Computed values

monoclinic zirconia in P21/c, monoclinic, interstitial zirconium (Zr_i), charge +3, spin 1/2, about C1 symmetry, nucleus: Zr with 7 O at 2.01 to 2.36 Å and 1 Zr at 2.57 Å, 2.57 Å from the atom with the most spin / r2SCAN on HSE06 geometries / net spin on the atom (in its Voronoi cell) 0.329 electrons
α-quartz SiO2 in P3221, interstitial Au, in the lowest form on its migration path / DFT-PBEsol (remark: a rival form or path lies close; not checked against measurements) / relaxation volume (charge +1, Fermi level at the valence band top) 17.9 Å³ / relaxation volume (charge +1, Fermi level at the conduction band bottom) 30.4 Å³
reaction Ir(EtCp)(chd)* → Ir(cyclo[C(CHCH3)CHCHCHCH])(chd)* + H* on Ir(111) precovered with 1.2 (EtCp) per nm², 1.61 nm² cell, chd: 1,3-cyclohexadiene / rev-vdW-DF2 (remark: this method missed its lab check on clean surfaces' barriers) / activation barrier from the adsorbed reactant 0.74 eV / energy of the transition state less that on the clean surface, both relative to the gas 0.42 eV
amorphous In-Zn-O with In:Zn = 2:1, O atom (bonded to 3 In and 1 Zn; 3.18 Å from the defect) at an O vacancy (charge +2; the missing O was bonded to 3 In; nearest metals In at 2.2 Å, In at 2.2 Å, In at 2.8 Å, In at 3.3 Å and In at 3.6 Å) / LAK on r2SCAN geometries (remark: such values missed their lab check; a learned potential made the glass; includes a lasting rearrangement of the glass) / quadrupole coupling C_Q of ¹⁷O -1.75 MHz
layered hexagonal AlN (layers constrained to be planar) with 16.7% of the cations replaced by Sc atoms that fill adjacent basal planes one after another, unstrained Al40Sc8N48 supercell / DFT (LDA) / lattice constant a 3.358 Å / lattice constant c 4.139 Å
Ge(100)-(2×1), with one H on each dimer atom, PH3 adsorbed, 1.28 nm² cell / optB88-vdW//r2SCAN+rVV10 (remark: not checked against measurements) / molecular adsorption energy (negative if bound) -0.27 eV
gas-phase reaction SiF3(OiPr) → SiF2(OiPr) + F / a collision-limit estimate on ωB97M-V//PBE0-D3(BJ) (remark: not checked against measurements) / log10 of an upper bound on the high-pressure rate constant in s⁻¹ (200 °C) -57.8 / log10 of an upper bound on the high-pressure rate constant in s⁻¹ (300 °C) -44.7 / log10 of an upper bound on the high-pressure rate constant in s⁻¹ (400 °C) -35.4
monoclinic gallium oxide, gallium-site copper (Cu_Ga), charge +1, spin 3/2, on the Ga site with 6 O at a mean 2.00 Å, about Cs symmetry, nucleus: O with 3 Ga at 1.88 to 2.10 Å and 1 Cu at 1.94 Å, 1.94 Å from the atom with the most spin / r2SCAN on HSE06 geometries / quadrupole coupling eQVzz/h of ¹⁷O 2.76 MHz / net spin on the atom (in its Voronoi cell) 0.199 electrons